Simulation summary

[HSE] monoclinic HfO2 (space group P21/c), Sc on Hf's site next to a vacancy of O, charge 0, spin 1/2, on the O site with 3 Hf at a mean 2.08 Å, about C1 symmetry, nucleus: O with 3 Hf at 2.10 to 2.26 Å and 1 Sc at 2.23 Å, 4.43 Å from the atom with the most spin: a_iso(¹⁷O) = -11.4 MHz, uniaxial hyperfine constant b of the oxygen-17 nucleus (A∥ = a + 2b) = -3.80 MHz, ¹⁷O nuclear quadrupole coupling e²Qq/h = 1.09 MHz, EFG asymmetry parameter η = 0.45, Voronoi atomic spin population ρ = 0.055 electrons, s-projected spin magnetization within the atom's PAW sphere = 0.001 electrons
[r²SCAN on HSE06 geometries] α-Al2O3 (space group R-3c), interstitial cobalt atom (Co_i), charge +2, spin 3/2, about Ci symmetry, nucleus: O with 4 Al at 1.90 to 2.08 Å and 1 Co at 1.99 Å, 1.99 Å from the atom with the most spin, mean of 4 alike (remark: in a test radical the isotropic part was over 25% off the all-electron value): a_iso(¹⁷O) = -16.1 MHz, uniaxial hyperfine constant b of the oxygen-17 nucleus (A∥ = a + 2b) = -4.25 MHz
[PBEsol on HSE06 geometries] monoclinic ZrO2 (space group P21/c), gallium at the zirconium position neighboring an interstitial fluorine atom (Ga_Zr–F_i), charge -1, spin 1/2, about C1 symmetry, nucleus: O with 1 O at 2.07 Å and 3 Zr at 2.22 to 2.27 Å, part of the defect and with the most spin (remark: this charge is never the stable one): a_iso(¹⁷O) = -35.7 MHz, uniaxial hyperfine constant b of the oxygen-17 nucleus (A∥ = a + 2b) = -84.3 MHz, ¹⁷O nuclear quadrupole coupling e²Qq/h = -7.41 MHz, Voronoi atomic spin population ρ = 0.543 electrons